Simulation summary

1. monoclinic PdNi$_{4}$N (C2/c): r²SCAN density of states at the Fermi level 0.81 per eV per atom
2. monoclinic PtMg$_{11}$Sr (C2/m): r²SCAN minimum magnesium–platinum bond distance d$_{min}$ 2.80 Å, shortest Mg–Mg bond length 2.87 Å, minimum strontium–magnesium bond distance d$_{min}$ 3.59 Å
3. Sr2AgGa (P4/mmm): r²SCAN ⟨q$_{Bader}$⟩(Sr) 1.28 e, ⟨q$_{Bader}$⟩(Ag) -1.20 e, ⟨q$_{Bader}$⟩(Ga) -1.36 e
4. tetragonal MoFe$_{2}$Si (P4/mmm): r²SCAN volume-normalised absorption cross-section of a small spherical particle in water over 400–700 nm 11 μm²/μm³, volume-normalised absorption cross-section of a small spherical particle in water over 700–1350 nm 3.3 μm²/μm³
5. monoclinic MnLi$_{3}$Cl$_{6}$ (P2$_{1}$/c): r2SCAN+U ⟨q$_{Bader}$⟩(Li) 0.92 e, ⟨q$_{Bader}$⟩(Mn) 1.62 e, ⟨q$_{Bader}$⟩(Cl) -0.73 e
6. orthorhombic Ga$_{2}$Zn$_{5}$Y (Immm): r²SCAN ⟨q$_{Bader}$⟩(Y) 1.66 e, ⟨q$_{Bader}$⟩(Zn) -0.12 e, ⟨q$_{Bader}$⟩(Ga) -0.52 e
7. orthorhombic AgRbBrCl (Cmcm): r2SCAN+rVV10 electron density-of-states effective mass 0.37 m₀, N$_{c}$ at 300 K 5.5e+18 per cm³, energy of the next conduction band above the lowest one 1.07 eV, m$_{h}$* 1.2 m₀, DOS effective mass m*$_{DOS}$ (holes) 5.6 m₀, N$_{V}$ (300 K) 3.3e+20 per cm³
8. tetragonal PdSrGe$_{3}$ (I4mm): r²SCAN wavelength of the dip in reflectivity 520 nm, reflectance at the local minimum of the reflection spectrum 47 %
9. Mn3Ni2 (P4/mmm): r²SCAN B$_{0}$ 127 GPa
10. tetragonal Sn$_{2}$NbTa$_{5}$ (P$\bar{4}$m2): r²SCAN ω$_{p}$ 3.68 eV, √⟨v_F²⟩ 2.87 ×10⁵ m/s, ρλ 11.5 ×10⁻¹⁶ Ω m², lowest Drude plasma frequency 3.65 eV, largest intraband plasma frequency 3.69 eV, resistivity × MFP along the best axis 11.3 ×10⁻¹⁶ Ω m²
11. trigonal Ge$_{3}$Te$_{2}$Se (P$\bar{3}$m1): HSE calculated E$_{g}$ (direct) 0.42 eV, calculated E$_{gap}$ with SO coupling 0.27 eV, calculated E$_{g}$^dir (with SOC) 0.27 eV
12. monoclinic In$_{2}$Ir$_{5}$B$_{4}$ (Cm): r²SCAN DOS(E$_{F}$) (with SOC) 0.30 per eV per atom
13. cubic AgSbF$_{6}$ (Fm$\bar{3}$m): r²SCAN splitting of the top two valence bands 0.00 eV
14. tetragonal Al$_{4}$Zn$_{3}$CuY$_{2}$ (P$\bar{4}$m2): r²SCAN unscreened Drude ħω_p 5.15 eV, unscreened plasma energy (minimum over polarisation directions) 5.00 eV, lowest volume plasmon energy E$_{p}$ 13.90 eV, opaque-surface solar absorptance α$_{sol}$ 41 %, visible light transmittance of a 10 nm film 21 %, width of the energy range where the principal components of Re ε differ in sign 0.00 eV
15. orthorhombic CrCdTlF$_{6}$ (Imma): r2SCAN+U mean Tl Bader volume 31.2 Å3, mean Cd Bader volume 14.4 Å3, mean Cr Bader volume 7.4 Å3, mean F Bader volume 14.3 Å3
16. monoclinic FeBi$_{2}$F$_{8}$ (C2/m): r2SCAN+U+rVV10 MFA critical temperature T$_{c}$ 5.0 K, Curie–Weiss temperature -5.2 K, spin-wave bandwidth 0.67 meV, fastest spin-wave speed 0.36 km/s
17. monoclinic PuCo$_{2}$Br$_{8}$ (C2/m): r2SCAN+U+rVV10 net magnetic moment μ 0.00 μB per atom
18. triclinic PdNa$_{4}$P$_{2}$S$_{8}$ (P$\bar{1}$): r²SCAN minimum phosphorus–sulfur bond distance d$_{min}$ 2.02 Å, minimum palladium–sulfur bond distance d$_{min}$ 2.34 Å, minimum sodium–sulfur bond distance d$_{min}$ 2.82 Å
19. tetragonal La$_{2}$H$_{5}$ (I4$_{1}$/amd): r²SCAN optical reflectivity R at 450 nm 20 %, optical reflectivity R at 550 nm 15 %, optical reflectivity R at 633 nm 18 %, optical reflectivity R at 650 nm 21 %
20. orthorhombic YSeS (Immm): r²SCAN number of 4d electrons per yttrium atom in filled states 1.8, number of 4p electrons per selenium atom in filled states 4.4, DOS-weighted average of E − E$_{VBM}$ over occupied Se 4p states -2.69 eV, number of 3p electrons per sulfur atom in filled states 4.7, DOS-weighted average of E − E$_{VBM}$ over occupied S 3p states -1.91 eV
21. orthorhombic V$_{2}$NbB$_{4}$ (Immm): r²SCAN L* 77, redness (a*) 1, yellowness (b*) 3, CIELAB chroma C* 3
22. cubic Pb$_{3}$Y (Pm$\bar{3}$m): r²SCAN L* 87, redness (a*) 1, yellowness (b*) 2, CIELAB chroma C* 3
23. Ba2Sr6PdAu (Fm-3m): r²SCAN imaginary part of the interband dielectric function at 0.5 eV 39, imaginary part of the interband dielectric function at 0.75 eV 42, imaginary part of the interband dielectric function at 1 eV 26, imaginary part of the interband dielectric function at 1.25 eV 14, imaginary part of the interband dielectric function at 1.5 eV 13, imaginary part of the interband dielectric function at 2 eV 9.2
24. CaAcTcN4 (P2_1/m, No. 11): r²SCAN electron density-of-states effective mass 1.6 m₀, N$_{c}$ at 300 K 5e+19 per cm³, energy of the next conduction band above the lowest one 0.71 eV, m$_{h}$* 2.0 m₀, DOS effective mass m*$_{DOS}$ (holes) 4.3 m₀, N$_{V}$ (300 K) 2.2e+20 per cm³
25. TiNbFe2 (P4/mmm): r²SCAN mean Ti Bader volume 10.2 Å3, mean Nb Bader volume 14.7 Å3, mean Fe Bader volume 15.7 Å3
26. rhombohedral Cr$_{4}$BiSe$_{8}$ (R$\bar{3}$m): r²SCAN number of 6s electrons per bismuth atom in filled states 1.9, occupied Bi 6s band centre relative to E$_{F}$ -11.07 eV, number of 6p electrons per bismuth atom in filled states 2.1, number of 3d electrons per chromium atom in filled states 4.7, occupied Cr 3d band centre relative to E$_{F}$ -2.07 eV, number of 4p electrons per selenium atom in filled states 4.6
27. Ba2MgSeO6 (Fm-3m): r²SCAN B$_{0}$ 131 GPa
28. BaAgGaF6 (P312): r²SCAN mean Ag Bader volume 20.8 Å3, mean Ba Bader volume 26.9 Å3, mean Ga Bader volume 6.5 Å3, mean F Bader volume 15.8 Å3
29. hexagonal Rh$_{12}$Ba$_{2}$Si$_{7}$ (P$\bar{6}$): r²SCAN ΔE$_{f}$ -0.79 eV atom⁻¹
30. orthorhombic YCaSi$_{4}$ (Immm): r²SCAN imaginary part of the interband dielectric function at 3 eV 9.3, imaginary part of the interband dielectric function at 5 eV 9.2
31. tetragonal Ir$_{8}$Co (I4/mmm): r²SCAN modulus of rigidity (G) 214 GPa, Young's modulus 532 GPa, Poisson's ratio 0.25, crystallographic density D$_{x}$ 21.2 g/cm3, bulk modulus 350 GPa, elastic anisotropy index Aᵁ 0.18
32. rhombohedral Nb$_{2}$CSb$_{2}$ (R$\bar{3}$m): r2SCAN+rVV10 wavelength of the dip in reflectivity 480 nm, reflectance at the local minimum of the reflection spectrum 51 %